First-principles data

BeO<sub>6</sub>V<sub>2</sub> (C2/c) was studied in r²SCAN shifted to the HSE06 gap, where its refractive index at 589 nm (at 4° from c) equals 1.91, its refractive index at 589 nm (along b) equals 1.99 and its refractive index at 589 nm (nearly perpendicular to the bc plane) equals 2.06. AuHgS<sub>2</sub>Tl (P2/c) was studied in r²SCAN+rVV10 shifted to the HSE06 gap, where its refractive index at 589 nm (along b) equals 3.27, its refractive index at 589 nm (at 48° from a) equals 3.47 and its refractive index at 589 nm (at 32° from c) equals 4.04. Cl<sub>2</sub>S<sub>4</sub>TaTl<sub>5</sub> (Amm2) was studied in r²SCAN shifted to the HSE06 gap with spin–orbit coupling, where its refractive index at 589 nm (along a) equals 2.77, its refractive index at 589 nm (along b) equals 2.67 and its refractive index at 589 nm (along c) equals 2.58. Br<sub>4</sub>GaK<sub>2</sub>Na (P2/m) was studied in r²SCAN+rVV10 shifted to the HSE06 gap, where its refractive index at 589 nm (nearly perpendicular to the bc plane) equals 1.85, its refractive index at 589 nm (along b) equals 1.86 and its refractive index at 589 nm (at 7° from c) equals 1.87. KSnSb (P63mc) was studied in r²SCAN+rVV10 shifted to the HSE06 gap, where its refractive index at 589 nm (across c) equals 4.83 and its refractive index at 589 nm (along c) equals 3.41. Within r²SCAN+rVV10 shifted to the HSE06 gap, DyS<sub>4</sub>TbTl<sub>2</sub> (P2/m) is found to have a refractive index at 589 nm (along b) of 2.73, a refractive index at 589 nm (along a) of 2.73 and a refractive index at 589 nm (perpendicular to the ab plane) of 2.82. Within r²SCAN shifted to the HSE06 gap, AlNa<sub>5</sub>O<sub>4</sub> (Pmmn) is found to have a refractive index at 589 nm (along a) of 1.58, a refractive index at 589 nm (along b) of 1.60 and a refractive index at 589 nm (along c) of 1.58. SrCdBiI (R-3m) was studied in r²SCAN+rVV10 shifted to the HSE06 gap, where its refractive index at 589 nm (across c) equals 3.16 and its refractive index at 589 nm (along c) equals 3.28. BaAmF5 (C2/c) was studied in r²SCAN shifted to the HSE06 gap, where its refractive index at 589 nm (at 34° from c) equals 1.56, its refractive index at 589 nm (along b) equals 1.58 and its refractive index at 589 nm (at 37° from a) equals 1.58. AuCs<sub>2</sub>I<sub>4</sub> (P4/mmm) was studied in r²SCAN+rVV10 shifted to the HSE06 gap, where its refractive index at 589 nm (across c) equals 2.10 and its refractive index at 589 nm (along c) equals 1.78. AgFeO<sub>7</sub>V<sub>2</sub> (P-1) was studied in r²SCAN+U shifted to the HSE06 gap, where its refractive index at 589 nm (at 7° from c) equals 2.26, its refractive index at 589 nm (at 6° from a) equals 2.36 and its refractive index at 589 nm (perpendicular to the ac plane) equals 2.46. Within r²SCAN+U shifted to the HSE06 gap, O3-type CoNaO<sub>2</sub> is found to have a refractive index at 589 nm (across c) of 2.29 and a refractive index at 589 nm (along c) of 2.03. Within r²SCAN+rVV10 shifted to the HSE06 gap, BaCa<sub>2</sub>MgTe<sub>4</sub> (Cmcm) is found to have a refractive index at 589 nm (along a) of 2.61, a refractive index at 589 nm (along b) of 2.62 and a refractive index at 589 nm (along c) of 2.60. Within r²SCAN+rVV10 shifted to the HSE06 gap, C<sub>12</sub>H<sub>18</sub>O<sub>2</sub>S (C2) is found to have a refractive index at 589 nm (at 3° from a) of 1.62, a refractive index at 589 nm (along b) of 1.70 and a refractive index at 589 nm (nearly perpendicular to the ab plane) of 1.80. K<sub>3</sub>O<sub>3</sub>SV (P2<sub>1</sub>/m) was studied in r²SCAN shifted to the HSE06 gap, where its refractive index at 589 nm (along b) equals 1.82, its refractive index at 589 nm (at 47° from c) equals 1.83 and its refractive index at 589 nm (at 33° from a) equals 1.94. IrO<sub>7</sub>Sm<sub>3</sub> (Pm) was studied in r²SCAN shifted to the HSE06 gap, where its refractive index at 589 nm (nearly perpendicular to the ab plane) equals 2.30, its refractive index at 589 nm (at 7° from a) equals 2.46 and its refractive index at 589 nm (along b) equals 2.54.